MnTiV4O14 in R-3 by r2SCAN+U → formation energy -2.37 eV per atom
BeAl2SiN4 in I-4, (110) face by r²SCAN → surface energy σ 2.93 J/m²
TaCuGa2 in P4/mmm, (111) surface by r²SCAN → surface energy σ 1.56 J/m²
NaBTeO5 in Pna21, neutral O vacancy, O-rich by r²SCAN → defect formation energy 1.91 eV